Computed values

crystal	space group	case	method	result
Y₅Se₄S	I4/mmm, No. 139	-	r2SCAN	density 5.634 g/cm³; mean distance to the nearest neighbour 2.810 Å; lattice constant a 4.029 Å; lattice constant c 28.78 Å; mean distance from the Y site to its 6 nearest neighbours 2.864 Å
ScPt6Cd	P4/mmm	-	HSEsol	lowest optical phonon at the zone centre (negative if imaginary) 84.52 cm⁻¹
Y₂OsPt₃Si₄	P4̄m2, No. 115	-	r2SCAN+rVV10	volume 17 Å³/atom
Sc₂TiIn	P4/mmm, No. 123	constrained to the Sc₂ZrIn lattice	r2SCAN	elastic Debye temperature 315.9 K